In₃Au₂Hf₃ (P-62m, hexagonal); r²SCAN; In 5p orbital occupancy per atom 2.3; occupied In 5p band center relative to the Fermi level -3.21 eV
Sc3Co6Si2 (Im-3m); r²SCAN; Sc 3d orbital occupancy per atom 1.9; occupied Sc 3d band center relative to the Fermi level -2.14 eV; Co 3d orbital occupancy per atom 7.8; occupied Co 3d band center relative to the Fermi level -2.49 eV; Si 3p orbital occupancy per atom 3.3; occupied Si 3p band center relative to the Fermi level -4.05 eV
Sc8CS3 (R-3m); r²SCAN; Sc 3d orbital occupancy per atom 1.9; occupied Sc 3d band center relative to the Fermi level -2.02 eV; C 2p orbital occupancy per atom 3.5; occupied C 2p band center relative to the Fermi level -2.96 eV; S 3p orbital occupancy per atom 4.7; occupied S 3p band center relative to the Fermi level -5.50 eV
Pt₃NiY₂Ge₄ (P-4m2, tetragonal); r²SCAN; Y 4d orbital occupancy per atom 2.0; occupied Y 4d band center relative to the Fermi level -2.74 eV; Ni 3d orbital occupancy per atom 8.9; occupied Ni 3d band center relative to the Fermi level -1.83 eV; Pt 5d orbital occupancy per atom 9.0; occupied Pt 5d band center relative to the Fermi level -4.24 eV
Sn₂FeBa₃O₉ (P-3m1, trigonal); r2SCAN+U; Ba 5p orbital occupancy per atom 5.9; occupied Ba 5p band center relative to the Fermi level -10.29 eV; Fe 3d orbital occupancy per atom 5.6; occupied Fe 3d band center relative to the Fermi level -5.72 eV; Sn 5s orbital occupancy per atom 0.6; occupied Sn 5s band center relative to the Fermi level -6.88 eV
CmIn (P4/mmm, tetragonal); r²SCAN; Cm 6d orbital occupancy per atom 2.3; centre of gravity of the filled curium 6d states with respect to the Fermi energy -1.97 eV; Cm 5f orbital occupancy per atom 7.1; centre of gravity of the filled curium 5f states with respect to the Fermi energy -3.78 eV; In 5s orbital occupancy per atom 1.1; occupied In 5s band center relative to the Fermi level -5.42 eV
FeN₂ (Pnnm, orthorhombic); r²SCAN; Fe 3d orbital occupancy per atom 6.2; occupied Fe 3d band center relative to the Fermi level -3.02 eV; N 2p orbital occupancy per atom 3.5; occupied N 2p band center relative to the Fermi level -5.67 eV
ZnRh₄ (I4/m, tetragonal); r²SCAN; Rh 4d orbital occupancy per atom 8.3; occupied Rh 4d band center relative to the Fermi level -2.85 eV; Zn 3d orbital occupancy per atom 10; occupied Zn 3d band center relative to the Fermi level -7.12 eV